PBEsol run on Cs3H2F (I4/mmm, tetragonal) finished: computed minimum direct energy gap = 2.424 eV
HSE06 run on ordered In0.4Al0.6N (C2/m, monoclinic), biaxially strained by +2% in the (001) plane, cell otherwise fixed finished: computed minimum direct energy gap = 3.229 eV
rSCAN run on As4GeS8 (F-43m, cubic), at 4.5 GPa finished: computed minimum direct energy gap = 1.661 eV
DD-RSH-CAM run on Ca2YSbO6 (Fm-3m) finished: computed minimum direct energy gap = 6.287 eV, median of the optical transition energies = 11.77 eV
TASK run on ZnCdSe4 (P21/c) finished: computed minimum direct energy gap = 1.879 eV
SCAN+rVV10 run on C2N2Se (Cmce, orthorhombic), at 4 GPa finished: computed minimum direct energy gap = 3.276 eV
HSE06+D3 run on TeAsI (P21/m) finished: computed minimum direct energy gap = 1.345 eV, shear modulus (VRH average) = 7.83 GPa, E_Hill = 20.05 GPa, energy difference ΔE with respect to the P3m1 phase = -3.81 meV per atom, ν (Hill average) = 0.281
HSE06 run on Cs2CuAuI6 (I4/mmm, tetragonal) finished: computed minimum direct energy gap = 1.577 eV